With PBE+D3(BJ), we obtain for monoclinic GaInTe2 in Pm an energy of formation of -0.28 eV/atom. Calculations on orthorhombic Re2YSiC in Cmcm with PET-OMat-S (machine-learned potential) yield an energy of formation of -0.48 eV/atom. With PBE, we obtain for tetragonal BiTaK2S6 in P4/mmm (remark: doubtful: it includes the strain energy of another functional's geometry) an energy of formation of -0.56 eV/atom. With PET-MAD-S 1.6+D3(BJ) (machine-learned potential), we obtain for orthorhombic AlB7N8 in Imm2 an energy of formation of -1.15 eV/atom. With LDA, we obtain for trigonal AlAuY2Se5 in P3m1 (remark: doubtful: it includes the strain energy of another functional's geometry) an energy of formation of -1.09 eV/atom. Calculations on trigonal Mg6SeTe5 in P3m1 with PBEsol yield an energy of formation of -0.87 eV/atom. Calculations on MnNiP in Pnma with LDA yield an energy of formation of -0.61 eV/atom. Calculations on monoclinic GePdNi2Si4 in Pm with PBE yield an energy of formation of -0.17 eV/atom. With PBEsol, we obtain for trigonal BiCs3SbCl9 in P3m1 an energy of formation of -1.63 eV/atom. Calculations on orthorhombic GaSc4In2N7 in Imm2 with MACE-MPA-0 (machine-learned potential) yield an energy of formation of -1.01 eV/atom. Calculations on orthorhombic InKOSe in Pmm2 with PBEsol yield an energy of formation of -1.07 eV/atom. With PBE, we obtain for orthorhombic AsInS2Te in Imm2 an energy of formation of -0.11 eV/atom.